DFT results

At the r2SCAN meta-GGA level, CaMnCl6 [C2] shows a magnetic moment per atom of 0.4 μ_B/atom.
At the DFT-LDA level, the (100) surface of AlB2As3 [I-4m2] (3.5 Å film) shows a conduction band minimum below the vacuum level of 4.2 eV.
According to HSE06 hybrid DFT, the (110) surface of Al2NP [Pmc21] (6.0 Å film) has a calculated energy gap of 3.0 eV.
At the DFT (PBEsol) level, a Pt_{Fe} center in tetragonal Ta₂VFe [No. 123] (1 in every 8 substituted) shows a mean density of states in a window of roughly ±0.4 eV centred on EF of 0.812 states/eV per atom, a DOS spin polarization near EF of 8.37 % and a maximum local spin moment of 0.620 Bohr magnetons.
At the vdW-DF-C09 level, a V_{Al}⁰ center (6-fold site) in hexagonal Al₂O₃ [No. 194] (simulation box of 40 atoms) shows a total spin moment per cell of 2.999 Bohr magnetons and a maximum local spin moment of 0.459 Bohr magnetons.
According to HSE06 hybrid DFT, the trigonal Hf₃ZrC₂Sn₂(11-20) surface [No. 156] (d_slab = 6.6 Å) has a calculated energy gap of 0.0 eV.
At the vdW-DF-cx level, a thin (0001)-oriented layer of Mn₂Ga₂Si (thickness t ≈ 10 Å (ordered-cell indices), In substitution at the outermost Ga sites) shows a mean density of states in a window of roughly ±0.2 eV centred on EF of 0.740 states/eV per atom, a DOS spin polarization near EF of 28.66 % and a maximum local spin moment of 1.946 Bohr magnetons.
According to HSE06 hybrid DFT, the monoclinic Rb₂TeO₂F₄(110) surface [No. 12] (d_slab = 15.6 Å) has a mean nearest-neighbour distance of 2.121 angstrom, a slab thickness between the outermost nuclei of 13.70 angstrom and a separation of the closest pair of atoms of 1.795 angstrom.
According to DFT-LDA, C substituting for As (site 1 of 3) in AgSn2As3 [Cc] (1 in 18) (remark: doubtful: it includes the strain energy of another functional's geometry) has an energy of substitution of 2.8 eV.
At the r2SCAN meta-GGA level, Sr substituting for Ba (site 2 of 2) in Ba2Bi2O7 [Imma] (1 in 8) shows an energy of substitution of -0.1 eV.
At the PET-OMAD-S (machine-learned potential) level, a V_{Mo}⁰ center in trigonal Ta₄NbMoC₃ [No. 156] (36-atom cell, μi = μi(pure element)) shows a ΔEf of 3.6 eV.
At the DFT (PBEsol) level, a Te_{Br} center in a sheet of YFBr₂ (1 in every 18 substituted) shows a conduction band minimum below the vacuum level of 5.7 eV.